First-principles data

Crystal; Space group; System; Theory; Result
Pb1 Si5 Sn2; P-42m; -0.75% strain applied along the [001] axis; DFT-r2SCAN; mean atomic volume 25.7 Å3/atom
Al2 Sr1 Zn2; P4/mmm; -; DFT-HSE06; incompressibility 57 GPa
Nb1 Ru3; I4/mmm; -; DFT-r2SCAN; mean atomic volume 14.6 Å3/atom
Al1 C2 Hf1; P4/mmm; -1.2% strain applied along the [001] axis; HISS; "density of states within about 0.2 eV of the Fermi energy 0.482 states/eV per atom; avg. Fermi velocity vF 5.136 10⁵ m/s; energy difference ΔE with respect to the unstrained lattice 2.083 meV per atom; σ_uniaxial (tensile > 0) -4.897 GPa"